DFT results

Crystal; Space group; System; Theory; Result; experiment
Lu3Co2Si3; Cmcm; -; DFT (PBE); "lattice constant a 4.051 Å; lattice constant b 10.14 Å; lattice constant c 13.32 Å"; -
ordered Ge0.5Sn0.5Se2; -; sheet; DFT (PBEsol); "lattice constant a 3.686 Å; lattice constant b 6.395 Å; mean distance to the nearest neighbour 2.591 Å; height between the outermost atoms 3.123 Å"; -
GdFeO3-type bismuth nickelate; -; +1% biaxial strain in the (001) plane; DFT-LDA; "lattice constant a 5.482 Å; lattice constant b 7.525 Å; lattice constant c 5.220 Å; density 9.738 g/cm³; mean distance to the nearest neighbour 2.007 Å; shortest distance from Bi to its first shell of neighbours 2.298 Å"; -
gray selenium (Se); -; -; PBE+D3(BJ); "lattice constant a 4.060 Å; lattice constant c 5.136 Å; density 5.367 g/cm³; mean distance to the nearest neighbour 2.445 Å; shortest distance from Se to its first shell of neighbours 2.445 Å; longest distance from Se to its first shell of neighbours 2.445 Å"; a = 4.366, c = 4.959 Å (hexagonal, 298 K), density = 4.8 g/cm³ (grey, 298 K)